First-principles data

bare (110)-oriented tungsten surface, N atom (in N2; bonded to N, and to 3 W of the surface; one of 2 alike) of reacted N2O (split into N2 (on W) and O (on W)), coverage 0.88 per nm² by PBEsol ΔSCF on r2SCAN+rVV10 geometries (remark: its lab check passed, but had no case like this; other products may be lower) => core-level N 1s binding energy (from the Fermi level, calibrated to one measured line) 398.69 eV
bare TiN(100), N atom (in C3H8N; bonded to 2 C, and to Ti of the surface) of the adsorbed product of the step Hf(NEtMe)4 → Hf(NEtMe)3* + NEtMe*, coverage 0.86 per nm² by PBEsol ΔSCF on r2SCAN+rVV10 geometries (remark: its lab check passed, but had no case like this; the product may have lower forms; the hole is probably overscreened in this small cell) => core-level N 1s binding energy (from the Fermi level, calibrated to one measured line) 398.04 eV, core-level N 1s binding-energy shift (relative to the substrate's own line) 0.60 eV
bare (110)-oriented molybdenum surface, N atom (in C5H15N2Si; bonded to 2 C and Si, and to Mo of the surface) of reacted SiMe2(NMe2)2 (split into C5H15N2Si (on Mo) and CH3 (on Mo)), coverage 0.89 per nm² by PBEsol ΔSCF on r2SCAN+rVV10 geometries (remark: its lab check passed, but had no case like this; other products may be lower) => core-level N 1s binding energy (from the Fermi level, calibrated to one measured line) 399.22 eV
AlN(10-10) with coadsorbed NH2 and H, one on each first-layer Al and N atom, respectively, surface N atom (bonded to H and 3 Al; donating an H bond to N; 1.8 Å below the surface's top heavy atom; one of 6 alike) by PBEsol ΔSCF on r2SCAN+rVV10 geometries (remark: its lab check passed, but had no case like this) => core-level N 1s binding energy (from the vacuum level, calibrated to one measured line) 401.85 eV, core-level N 1s binding-energy shift (relative to the substrate's own line) 0.90 eV
amorphous Si3N4 with 4.3 NH2 and 4.3 NH per nm², N atom (bonded to 2 C and Mo; 1.8 Å above the adsorbate-free surface's top heavy atom) of intact adsorbed Mo(NMe2)4, coverage 0.86 per nm² by PBEsol ΔSCF on r2SCAN+rVV10 geometries (remark: its lab check passed, but had no case like this; one small patch, and a learned potential made the glass; the surface is metastable, as it has a lower form; partly dissociated, with a bond stretched by over 18%; a bond of the surface opens) => core-level N 1s binding energy (from the vacuum level of the adsorbate-free surface, calibrated to one measured line) 402.76 eV, core-level N 1s binding-energy shift (relative to the substrate's own line) 1.59 eV
2×1-reconstructed Si(100) slab with both atoms of every dimer singly H-terminated, N atom (in C2H6N; bonded to 2 C, and to Si of the surface) of reacted Sn(NMe2)4 (split into C6H18N3Sn (on Si) and C2H6N (on Si)), coverage 0.85 per nm² by PBEsol ΔSCF on r2SCAN+rVV10 geometries (remark: its lab check passed, but had no case like this; other products may be lower) => core-level N 1s binding energy (from the vacuum level of the adsorbate-free surface, calibrated to one measured line) 402.90 eV
hydroxylated monoclinic HfO2(001), with 7.6 bridging OH per nm², N atom (in C6H18HfN3; bonded to 2 C and Hf, and to Hf of the surface) of the adsorbed product of the step O-H* + Hf(NMe2)4 → O-Hf(NMe2)3* + HNMe2, coverage 0.95 per nm² by PBEsol ΔSCF on r2SCAN+rVV10 geometries (remark: its lab check passed, but had no case like this; the product may have lower forms) => core-level N 1s binding energy (from the vacuum level of the adsorbate-free surface, calibrated to one measured line) 403.09 eV
α-cristobalite SiO2(101) with 4.9 single silanols per nm², N atom (in C10H24N3W; bonded to 2 C and W) of the adsorbed product of the step O-H* + W(NtBu)2(NMe2)2 → O-W(NtBu)2(NMe2)* + HNMe2, coverage 0.61 per nm² by r2SCAN ΔSCF on r2SCAN+rVV10 geometries (remark: its lab check passed, but had no case like this; the product may have lower forms) => core-level N 1s binding energy (from the vacuum level of the adsorbate-free surface, calibrated to one measured line) 404.09 eV
clean (110)-oriented RuAl surface, N atom (bonded to H and 2 C, and to Ru of the surface) of intact adsorbed HNEt2, coverage 1.00 per nm² by RPBE ΔSCF on r2SCAN+rVV10 geometries (remark: its lab check passed, but had no case like this) => core-level N 1s binding energy (from the Fermi level, calibrated to one measured line) 400.07 eV
clean (001) surface of β-Mo2N, surface N atom (bonded to 5 Mo; level with the surface's top heavy atom; one of 8 alike) by r2SCAN ΔSCF on r2SCAN+rVV10 geometries (remark: its lab check passed, but had no case like this) => core-level N 1s binding energy (from the Fermi level, calibrated to one measured line) 397.76 eV, core-level N 1s binding-energy shift (relative to the substrate's own line) -0.26 eV, initial-state part of the N 1s shift (relative to the substrate's own line) -0.14 eV, final-state (screening) part of the N 1s shift (relative to the substrate's own line) -0.12 eV
Ru(0001) with 1 ML of H in fcc sites, N atom (in C9H24NO3Si, which has no bond to the surface; bonded to 3 H and C; donating an H bond to O) of reacted (3-aminopropyl)triethoxysilane (turned into C9H24NO3Si (with H from the slab, with no bond to the surface)), coverage 0.63 per nm² by RPBE ΔSCF on r2SCAN+rVV10 geometries (remark: its lab check passed, but had no case like this; other products may be lower; a charge-transfer final state, so the main line may lie higher) => core-level N 1s binding energy (from the Fermi level, calibrated to one measured line) 401.96 eV
junction of amorphous HfO2 and amorphous SiO2 between TiN(001) slabs with its oxygen content raised by 1.7 atoms per square nanometer, N atom (bonded to 5 Ti at 2.03 to 2.13 Å; 3.5 Å from the defect's centre; in the electrode's outer plane against the amorphous HfO2) at Si on Hf's site (3.4 Å into the amorphous HfO2 from the electrode's outer plane) in a stack by LAK ΔSCF on r2SCAN geometries (remark: atoms' shifts narrowly missed their lab check; one small model of the interface; includes a wider rearrangement of the stack) => core-level N 1s binding energy (from the Fermi level, calibrated to one measured line) 396.52 eV, core-level N 1s binding-energy shift (relative to the mean line inside the electrode without the defect) -0.59 eV